With vdW-DF-C09, we obtain for Sn₁₄SiC in I4̄2m, #121 (remark: doubtful: it includes the strain energy of another functional's geometry) a ΔHf of 0.23 eV per atom.
Calculations on a substitutional Sc impurity at the Pt site in Pt₂In₃ in P3̄m1, #164 (1/12 substitution) with mBEEF yield an average DOS within approximately ±0.4 eV of the Fermi level of 0.284 states/eV per atom.